Calculated properties

Crystal & Symmetry & Functional & Remark & Result \\
\hline
BaHoAgSe$_3$ & Cmcm & HSE06 & 4f levels left out & computed least direct gap 2.34 eV \\
ZrBr$_2$Cl$_2$ & P2/c & r²SCAN+rVV10 & - & electron density of states mass 8.8 m_e; effective density of conduction states at 300 K 6.5e+20 per cm³; distance to the next conduction band 0.00 eV; hole mass 2.8 m_e; hole density of states mass 6.1 m_e; effective density of valence states at 300 K 3.8e+20 per cm³ \\